DFT-PBEsol run on LiAg3 in Pm-3m finished: cell volume per atom = 16.0 Å³/atom
r2SCAN+rVV10 run on cubic WFeCoSi in F-43m, #216 finished: cell volume per atom = 12.0 Å³/atom
DFT (LDA) run on rhombohedral CsNa₂ScCl₆ in R3, #146 finished: cell volume per atom = 25.5 Å³/atom
DFT-PBEsol run on orthorhombic Ge₂ZrTiO₈ in Cmm2, #35 finished: cell volume per atom = 10.5 Å³/atom
PBEsol+D3(BJ) run on monoclinic InAl₄BiSb₄ in Cm, #8 finished: cell volume per atom = 30.2 Å³/atom
hybrid DFT (HSE06) run on orthorhombic CaCdGa₃ in F222, #22 finished: cell volume per atom = 21.3 Å³/atom
hybrid DFT (HSE06) run on monoclinic K₂SnCl₂I₄ in C2/m, #12 finished: cell volume per atom = 39.4 Å³/atom
mBEEF run on orthorhombic PbSi₄C in Imm2, #44 finished: cell volume per atom = 19.0 Å³/atom
DFT (r2SCAN) run on monoclinic NbP₂ in C2/m, #12, +0.5% isotropic strain within the (001) plane finished: cell volume per atom = 16.2 Å³/atom
hybrid DFT (HSE06) run on Sc2Ru3Pt in R-3m finished: cell volume per atom = 16.3 Å³/atom
PET-OMat-S (machine-learned potential) run on tetragonal AgCuSn₂ in P4/mmm, #123 finished: cell volume per atom = 20.6 Å³/atom
DFT (r2SCAN) run on monoclinic CuAl₂Se₃I in Cm, #8, under 8 GPa finished: cell volume per atom = 22.2 Å³/atom